[r²SCAN] KNbO2 (P6_3/mmc, hexagonal), temperature: 300: c-axis lattice thermal conductivity at 300 K from the Boltzmann transport equation with r2SCAN = 10.12 W/m·K
[r2SCAN with the coupling to phonons] C6Na (R3m, rhombohedral), spin-orbit: if heavy: linear specific heat coefficient γel (r2SCAN, incl. any SOC correction) = 8.15 mJ/(mol K²)
[r²SCAN] AlSc3Te6 (R3, rhombohedral): V/N = 29.7 Å³ per atom
[r²SCAN] C3NbSc2 (Immm, orthorhombic), (0 0 1)-oriented surface: surface energy γ = 1.50 J m⁻²
[r²SCAN] N4Si2Ta (P6_3/mmc, hexagonal), (0001)-oriented surface: ionization energy = 5.66 eV
[r²SCAN] Ca2LaNdO4 (Imma, orthorhombic), (1 1 0)-oriented surface: surface energy γ = 0.82 J m⁻²
[r²SCAN] CuPt-type In0.5Ga0.5P: theoretical density = 4.45 g/cm³, energy relative to competing phases = 42 meV per atom, cohesive energy = 3.41 eV per atom
[r²SCAN] SbTeTl2 (P4/mmm, tetragonal): theoretical density = 8.83 g/cm³, cohesive energy = 2.27 eV per atom, electronic DOS g(EF) = 0.341 per eV per atom
[r²SCAN] PrTiN2 (Pmmn): V/N = 13.7 Å³ per atom
[r2SCAN+D4] AsTe2 (P-3m1): ħω_p (largest principal component) = 9.95 eV, ρ × λ = 7.6 10⁻¹⁶ Ω m², resistivity × electron MFP, best axis = 6.8 10⁻¹⁶ Ω m², resistivity times electron mean free path along the axis where the product is largest = 8.2 10⁻¹⁶ Ω m²
[r²SCAN] GeO5Sm2 (C2/c, monoclinic) (remark: 4f moments left out): net magnetization = 0.00 μ_B/atom
[HSE] GaP (R3m, rhombohedral): computed Eg = 2.17 eV; vs experimental value: GaP (phase not stated): band gap 2.26 eV (near room temperature)